- PdNi2AgIn2 (Cmmm): LDA calculated band-gap energy 0.00 eV
- intermetallic HfNb₅Pd₂ (Immm, No. 71), ε_biax = +2% in the (100) plane, all other strains zero: r2SCAN mean distance to the closest neighbouring atom 2.808 angstrom, smallest first-neighbour distance of palladium 2.774 angstrom, distance from palladium to the furthest atom in its first coordination sphere 3.182 angstrom
- KCaBN₂ (I4̄m2, No. 119): PET-MAD-S 1.6 (machine-learned potential) enthalpy of formation -0.88 eV/atom
- intermetallic TaCu₂ (I4/mmm, No. 139): r2SCAN (remark: without LO-TO splitting) highest optical phonon frequency at Γ 227 cm-1
- niobium tungsten titanium carbide (Nb₂W₂TiC₅) (P3m1, No. 156): r2SCAN average DOS within approximately ±0.2 eV of the Fermi level 0.441 states/eV per atom
- Ba6InGaO10 (I-42m): r2SCAN ρ 6.075 g/cm³, mean distance to the closest neighbouring atom 2.272 angstrom, a-axis lattice constant 7.243 angstrom, unit cell dimension c 12.18 angstrom, mean bond length at the Ga site for 4-fold coordination 1.861 angstrom, mean bond length at the In site for 4-fold coordination 2.028 angstrom
- KAgTe (P-6m2): vdW-DF3-opt2 Hill-averaged shear modulus G_H 14.47 GPa, isotropic Young's modulus in the Voigt–Reuss–Hill (VRH) scheme 36.90 GPa, elastic stiffness coefficient c11 75.55 GPa, elastic stiffness coefficient c12 37.47 GPa, elastic stiffness coefficient c13 8.16 GPa
- ordered SnS₀.₂₅Se₀.₇₅ (R3̄m, No. 166), uniaxial [11̄00] strain of -2.4%: PET-OMAD-S (machine-learned potential) (remark: without LO-TO splitting) highest optical phonon frequency at Γ 196 cm-1